DFT results

According to scalar-relativistic MP2, a pair of neutral Ni and Kr atoms in vacuum (lowest electronic state found, spin-unrestricted) (remark: unlike r2SCAN's) has a net number of unpaired spins (0.5 Å apart) of 0.00. At the CCSD(T)//ωB97X-D3(BJ) level, the Cl⁻ + ZrCl$_{2}$⁺ ion-pair channel of gas-phase ZrCl$_{3}$ under electron impact (remark: not checked against measurements) shows a thermochemical threshold energy at 0 K of 9.02 eV. At the LAK on r2SCAN geometries level, an In atom (bonded to 5 O; 3.51 Å from the defect) at an O vacancy holding one H (charge +1; as H on metal; the missing O was bonded to 4 In; nearest metals In at 2.0 Å, In at 2.1 Å, In at 2.4 Å, In at 2.4 Å and In at 3.7 Å) in am-In$_{2}$O$_{3}$ (remark: such values missed their lab check, which had only other elements; a learned potential made the glass) shows a quadrupole coupling C_Q of ¹¹⁵In of 270 MHz. According to harmonic transition-state theory on rev-vdW-DF2, CHCHCHCHC(a) → CCHCHCHC(a) + H(a) on the Ru(10$\bar{1}$1) facet (remark: this method missed its lab check on barriers) has a log10 of the forward rate constant in s⁻¹ (200 °C) of 10.2, a log10 of the forward rate constant in s⁻¹ (300 °C) of 10.8, a log10 of the forward rate constant in s⁻¹ (400 °C) of 11.3 and a log10 of the backward rate constant in s⁻¹ (300 °C, per site at unit coverages) of 7.3. According to r2SCAN with semicore states, an O atom (bonded to 3 In at 2.07 to 2.13 Å) in amorphous In-Ga-Zn oxide (In:Ga:Zn = 2:1:2) (defect-free, quenched sample 4) (remark: such values missed their lab check; a learned potential made the glass; the sign means little, as η is near 1) has a quadrupole coupling C_Q of ¹⁷O of 4.93 MHz. According to ωB97X-D3(BJ) (ωB97X-V for some structures), the gas-phase abstraction Ni(dmap)2 + OH → Ni(CH3N(CH3)CHCH(CH3)O)(dmap) + H2O (dmap: 1-dimethylamino-2-propoxide) (remark: spin-contaminated) has a reaction entropy at 298 K and 1 bar of 45.0 J/(mol K) and a zero-point contribution to the reaction enthalpy of -8.5 kJ/mol. According to r²SCAN, an O atom (bonded to 1 In, 1 Ga and 2 Zn; 3.08 Å from the defect) at interstitial H (charge -1; as a hydroxyl; nearest metals Ga at 2.4 Å, Zn at 2.6 Å, Zn at 2.8 Å, In at 2.9 Å and Ga at 3.0 Å) in amorphous In-Ga-Zn oxide (In:Ga:Zn = 4:2:3) (remark: such values missed their lab check; a learned potential made the glass; metals trap two of the electrons, and in HSE06 such forms are almost never as stable as charge +1; the sign means little, as η is near 1) has a quadrupole coupling C_Q of ¹⁷O of -2.09 MHz and a field-gradient asymmetry η of 0.95. According to r²SCAN, an O atom (bonded to 3 In; to 3 In and 1 Zn without the defect; 2.49 Å from the defect) at interstitial H (charge -1; as H on metal; nearest metals Zn at 1.6 Å, In at 1.9 Å, In at 2.9 Å, Zn at 3.1 Å and In at 3.5 Å) in amorphous indium-zinc oxide (5:1 In:Zn) (remark: not checked against measurements; a learned potential made the glass; usually not the lowest form at this charge; without the cell's charged background, about 0.2 eV higher per unit of positive charge; with the core hole its sign may differ) has an initial-state O 1s binding-energy shift (relative to its element's mean in the defect-free film) of 0.09 eV and an initial-state O 1s binding-energy shift (relative to the same atom without the defect) of -0.28 eV. According to r2SCAN+rVV10//rev-vdW-DF2, the surface step CH$_{2}$CHCHCHO* + O* → CH$_{2}$CHCHCO* + OH* on the (211) face of iridium (remark: not checked against measurements) has a reaction energy (each species adsorbed separately) of 0.39 eV. At the r2SCAN+rVV10 level, the reaction Si-O + H2 → Si-H + H-O of one molecule with one Si-O bond in porous organosilicate glass (SiCOH) with a CH3:Si ratio of 2:3 (Si$_{27}$C$_{18}$O$_{45}$H$_{54}$ model) (at one 1.61 Å bond picked as typical, with the attacked Si bonded to 4 O, and the leaving O to 2 Si at an angle of 143° to the bond, with the molecule beside it, before it reacts) (remark: the glass is a bond-switching model) shows a distance from the attacked Si to the leaving O of 1.61 Å, a distance from the attacked Si to the molecule's attacking H of 3.63 Å, a distance from the molecule's attacking H to the transferred H of 0.74 Å and a distance from the leaving O to the transferred H of 2.87 Å. According to r2SCAN-D4//ωB97X-D3(BJ), the gas-phase dissociative ionization e⁻ + OsCp → Os⁺ + Cp + 2 e⁻ (remark: not checked against measurements; a structure keeps a stray imaginary mode) has a thermochemical threshold energy at 0 K of 11.73 eV. According to B3LYP-D4/C-PCM with no outer waters, [TiF(OH)(H$_{2}$O)$_{4}$]2+ in water (octahedral, singlet) has a bond length from Ti to F of 1.780 Å, a bond length from Ti to hydroxide of 1.745 Å, a shortest bond length from Ti to water of 2.038 Å and a longest bond length from Ti to water of 2.126 Å. According to rev-vdW-DF2//r2SCAN+rVV10, the reaction Ru(chd)(CO)3 → C9H7O3Ru* + H* (by C-H scission; Ru(chd)(CO)3 = tricarbonyl(1,3-cyclohexadiene)ruthenium) on a-MoO$_{3}$ with 4.1 OH/nm² (Mo native oxide model) (1.46 nm² cell) (remark: not checked against measurements; one patch of a glass that a learned potential made) has a reaction energy (from the separated reactants to the adsorbed products) of -0.31 eV. At the rev-vdW-DF2 level, SiHI2 adsorbed on Si-terminated tetragonal MoSi2(112) precovered with 19.4 Mo per nm² (1.24 nm² cell) (remark: this method missed its lab check on clean surfaces; an adsorbed state may be short-lived) shows a formation energy (against HI(g), SiH4(g) and H2(g)) of -4.74 eV. According to r²SCAN, H trapped at a vacancy of C in WC (space group P-6m2) (H next to 6 W and 8 C) has a Bader charge of H of -0.46 e and a Bader volume of H of 4.8 Å³. According to DD-PBE0 on HSE06 geometries, a substitutional Re dopant in Si-I (charge 0, spin 1/2, about D2d symmetry, nucleus: Si with 4 Si at 2.35 to 2.36 Å, 4.52 Å from the atom with the most spin, mean of 4 alike) (remark: a mean over unlike nuclei or directions) has a net spin on the atom (in its Voronoi cell) of 0.001 electrons.